First-principles data

At the r2SCAN+rVV10//rev-vdW-DF2 level, the reaction MoCp(CO)2* → Mo(CO)2* + (Cp)* on Mo(321) (remark: the same calculation in rev-vdW-DF2 missed its lab check; the saddle has no imaginary mode on a rigid slab; the barrier may be too low, as DFT didn't follow the whole path; the saddle is mainly another motion than the bond's breaking) shows an ETS − EIS, with the adsorbed reactant as initial state of 0.31 eV.
At the r2SCAN+rVV10//rev-vdW-DF2 level, the reaction CH3C(CH2)N* → CH3CN* + CH2* on Cu(111) (remark: the same calculation in rev-vdW-DF2 missed its lab check) shows an ETS − EIS, with the adsorbed reactant as initial state of 1.38 eV.
According to r2SCAN+rVV10//rev-vdW-DF2, surface decomposition of CH3CHCHC* to CH2CHCHC* + H* on the Si termination of Mo3Si(110) (remark: the same calculation in rev-vdW-DF2 missed its lab check) has an ETS − EIS, with the adsorbed reactant as initial state of 1.25 eV.
According to RPBE//rev-vdW-DF2, the reaction Pt(MeCp)(CH3)2* → Pt(MeCp)(CH3)* + CH3* on Pt(111) has an ETS − EIS, with the adsorbed reactant as initial state of 0.90 eV.
According to optB88-vdW//rev-vdW-DF2, the reaction HCl* → Cl* + H* on Si-terminated CoSi2(111) precovered with 8.1 Cl per nm² (supercell area of 1.12 nm²) (remark: the same calculation in rev-vdW-DF2 missed its lab check on clean surfaces' barriers; the surface itself rearranges; the barrier may be too high, as the path starts above the reactants' lowest state) has an ETS − EIS, with the adsorbed reactant as initial state of 1.89 eV and a reverse reaction barrier with respect to separately adsorbed products of 1.28 eV.
According to rev-vdW-DF2, the dissociation of adsorbed SiClCH3 into adsorbed SiCH3 and Cl on Co(0001) (remark: this method missed its lab check) has an ETS − EIS, with the adsorbed reactant as initial state of 0.05 eV.
At the RPBE//rev-vdW-DF2 level, the reaction Ni(iPr-dad)* → Ni* + iPr-dad* on Ni(111) (iPr-dad: 1,4-diisopropyl-1,4-diazabutadiene) shows an ETS − EIS, with the adsorbed reactant as initial state of 0.90 eV.
At the RPBE//rev-vdW-DF2 level, surface decomposition of SiH2Cl2* to SiHCl2* + H* on the Si termination of Mo5Si3(110) (remark: the barrier may be too low, as DFT didn't follow the whole path; it probably has a faster way to split) shows an ETS − EIS, with the adsorbed reactant as initial state of 0.00 eV and a saddle-point energy with respect to the gaseous reactant of -0.47 eV.